crystal	system	functional	mean distance from C to 3 Si neighbours (for the defect's C, 64-site cell, one k-point) [Å]
Si (silicon)	substitutional In atom paired with a substitutional C atom, defect charge -1, point group C3v	HSE06 at r2SCAN's lattice	1.954